DFT results

bare m-HfO2(-111) surface, C atom (in C9H24HfN3; bonded to 3 H and C; C-C 1.53 Å; one of 2 alike) of the adsorbed product of the step Hf(NEtMe)4 → Hf(NEtMe)3* + NEtMe*, surface coverage 0.76 nm⁻² | r2SCAN ΔSCF on r2SCAN+rVV10 geometries (remark: its lab check passed, but had no case like this; the product may have lower forms) | C 1s core-level binding energy (CLBE, from the surface's pre-adsorption vacuum level, aligned to one measured peak) 290.26 eV
clean (0001) surface of cobalt, reaction Ru(EtCp)2 → Ru(EtCp)* + EtCp* (Ru(EtCp)2 = bis(ethylcyclopentadienyl)ruthenium) at a full inhibitor layer of butanethiol (bound by BuSH → C4H9S* + ½ H2; 6.1 per nm²), less one molecule per cell,, 1.47 nm² supercell | rev-vdW-DF2//r2SCAN+rVV10 (remark: not checked against measurements; a structure isn't fully relaxed; a surface atom is drawn up, over an unknown barrier; an inhibitor lifts off the surface, over an unknown barrier; from a constrained structure, not a true saddle; includes a rearrangement of the surface; the inhibitors move aside, over an unknown barrier) | transition-state energy relative to the separated reactants 4.85 eV | ΔE‡ (from the adsorbed state) 5.35 eV | transition-state destabilization by the inhibitor (positive if raised), inhibited minus uninhibited surface at their respective best sites 5.24 eV
(101) facet of SiO2 in the α-cristobalite phase capped with 4.9 F per nm², C atom (bonded to H, N and C; one of 2 alike) of intact adsorbed pyridine, surface coverage 0.61 nm⁻² | r2SCAN ΔSCF on r2SCAN+rVV10 geometries (remark: not checked against measurements) | core-level C 1s binding-energy shift (relative to C bonded to H, N and C in gaseous pyridine) 1.07 eV | initial-state part of the C 1s shift (relative to C bonded to H, N and C in gaseous pyridine) 1.84 eV | final-state (screening) part of the C 1s shift (relative to C bonded to H, N and C in gaseous pyridine) -0.77 eV
W-site Hf in free-standing 2H-WSe2 single layer | rev-vdW-DF2 (remark: such values missed their lab check) | (+/0) charge transition level above the VBM -0.22 eV | (+/0) charge transition level below the CBM 1.82 eV | ε(+1/0) − E_vac -5.53 eV | (0/−) charge transition level above the VBM 0.53 eV | (0/−) charge transition level below the CBM 1.07 eV | ε(0/-1) − E_vac -4.78 eV
amorphous Ga-Zn oxide (Ga:Zn = 5:1), O atom (bonded to 3 Ga; 2.73 Å from the defect) at an O vacancy holding one H (charge -1; as H on metal; the missing O was bonded to 2 Ga and 2 Zn; nearest metals Ga at 1.4 Å, Ga at 1.7 Å, Ga at 2.1 Å, Ga at 3.0 Å and Ga at 3.6 Å) | LAK on r2SCAN geometries (remark: such values missed their lab check; a learned potential made the glass; metals trap two of the electrons, and in HSE06 such forms are almost never as stable as charge +1) | ¹⁷O quadrupole coupling constant (C_Q) 5.67 MHz
monoclinic ZrO2 (P21/c), Mg on Zr's site, charge -2 | DFT-r2SCAN | O Bader charge (one atom, 2.0 Å from the defect center) -1.32 e | mean Bader charge on 2 O atoms at 2.1 Å from the defect centre -1.32 e | mean Bader charge on 2 O atoms at 2.2 Å from the defect centre -1.38 e | O Bader charge (one atom, 2.3 Å from the defect center) -1.36 e | O Bader charge (one atom, 2.5 Å from the defect center) -1.35 e | Zr Bader charge (one atom, 3.2 Å from the defect center) 2.65 e
Tl-doped β-Ga2O3 (C2/m, 8.33% of Ga sites substituted, 3.2×10²¹ cm⁻³), periodic supercell, dopant charge state q = 0, site next to 6 O, undoped r2SCAN cell parameters, site point group m, SOC not included | TASK on r2SCAN geometries (remark: not checked against measurements) | doping-induced shift of the lowest VBM-derived level -0.281 eV | spectral weight of the lowest VBM-derived level 13 % | valence band edge shift due to doping (second split component from the bottom) 0.000 eV | spectral weight w of the second-lowest-lying state split from the VB edge 74 %
molybdenum phosphide (MoP) (P-6m2), suspended (0001)-oriented film, 1.75 nm in thickness,, 11-atomic-layer slab, Mo termination on both surfaces, ordered O overlayer adsorbed on the upper one at a coverage of 5.5 atoms/nm² | DFT-r2SCAN (remark: not checked against measurements) | E_ads per O atom (vs. ½ O2, negative = exothermic, ZPE excluded) -4.29 eV
thermal ALD of CoSi on Co/Si-terminated CoSi(100) using CpCo(CO)2 followed by SiH2Cl2, doses: 10 Pa for 2 s then 100 Pa for 10 s, with 5 s purges | a mean-field microkinetic model on rev-vdW-DF2 (worse than guessing on published processes) (remark: this model missed its lab check; growth from the precursor alone may be false; the model has no sink for the precursor's carbon, so any that stays limits growth; some by-products' volatility is assumed; no growth of CoSi, with solid C favoured; that may be false, as this functional puts deposition too far uphill) | net Co gain per ALD cycle at a substrate temperature of 100 °C 0.00 atoms/nm² | net Si gain per ALD cycle at a substrate temperature of 100 °C 0.00 atoms/nm² | net Co gain per ALD cycle at a substrate temperature of 200 °C 0.00 atoms/nm² | net Si gain per ALD cycle at a substrate temperature of 200 °C 0.00 atoms/nm²
B20 PtAl (P213) | TASK (remark: not checked against measurements) | A_FS (sum of spin-up and spin-down) 7.79 Å⁻² | mean Fermi velocity v_F 6.97 ×10⁵ m/s | density of states at the Fermi level 0.115 states/(eV atom)
amorphous In-Zn oxide (In:Zn = 1:3), O atom (bonded to 3 Zn; 3.74 Å from the defect) at an O vacancy (charge +2; the missing O was bonded to 1 In and 3 Zn; nearest metals Zn at 1.9 Å, In at 2.6 Å, Zn at 2.7 Å, Zn at 2.7 Å and Zn at 3.1 Å) | HSE06 on r2SCAN geometries (remark: such values missed their lab check; a learned potential made the glass) | ¹⁷O quadrupole coupling constant (C_Q) 4.02 MHz
gas-phase reaction SiH3(OMe) → SiH3 + OMe | a collision-limit estimate on CCSD(T)//PBE0-D3(BJ) (remark: not checked against measurements) | upper bound on log10(k∞/s⁻¹) at 200 °C -32.8 | upper bound on log10(k∞/s⁻¹) at 300 °C -24.0 | upper bound on log10(k∞/s⁻¹) at 400 °C -17.7
the reaction CHF2* → CF2* + H* on Rh(111) | r2SCAN+rVV10//rev-vdW-DF2 (remark: not checked against measurements; the slab's lower magnetic state isn't used) | ΔE of reaction with adsorbates at infinite separation -0.49 eV
amorphous InGaZnO4 (cooled at 270 K/ps), O atom (bonded to 2 In and 1 Ga; 2.68 Å from the defect) at interstitial H (charge -1; as a hydroxyl; nearest metals Ga at 2.5 Å, In at 2.7 Å, Zn at 3.0 Å, In at 3.4 Å and In at 3.5 Å) | DFT-r2SCAN (remark: not checked against measurements; a learned potential made the glass; it may ionize in a larger cell; metals trap two of the electrons, and in HSE06 such forms are almost never as stable as charge +1; without the cell's charged background, about 0.2 eV higher per unit of positive charge; with the core hole its sign may differ) | O 1s BE shift (initial state only) vs. mean O BE of the defect-free film -0.22 eV | ΔE_B(O 1s, initial state) with respect to the same site in the defect-free cell -0.02 eV
Ga-Zn-O in the amorphous phase (Ga:Zn at. ratio 1:2), Ga atom (neighbours O at 1.83, 1.85 and 1.88 Å; nearest metal Zn at 2.68 Å; 3.48 Å from the defect) with the most spin in its sphere at an O vacancy holding one H (charge 0; as H on metal; the missing O was bonded to 2 Ga and 2 Zn; nearest metals Ga at 1.8 Å, Zn at 2.6 Å, Zn at 2.8 Å, Zn at 3.3 Å and Ga at 3.4 Å) | LAK on r2SCAN geometries (remark: not checked against measurements; a learned potential made the glass; the isotropic part lacks core polarization; this form is never the stable one in HSE06) | Ga-69 isotropic HFCC 1479 MHz | principal hyperfine parameter A_ii(⁶⁹Ga), smallest by absolute value 1404 MHz | intermediate-magnitude principal component of the gallium-69 hyperfine interaction 1405 MHz | largest-magnitude principal component of the gallium-69 hyperfine interaction 1627 MHz
amorphous Hf2Si2O5N2, reaction Hf-O + H2O → Hf-OH + H-O of one molecule with one Hf-O bond, at one 1.89 Å bond picked as typical, with the attacked Hf bonded to 3 O and 2 N, and the leaving O to 1 Si and 1 Hf at an angle of 157° to the bond | r2SCAN on r2SCAN+rVV10 geometries (remark: the same calculation in r2SCAN+rVV10 missed its lab check on reaction energies; a learned potential made the glass; the search is unsure in glasses with a metal; the attacked bond doesn't fully break) | energy of reaction from the separated gas molecule and glass, negative when energetically favored 0.58 eV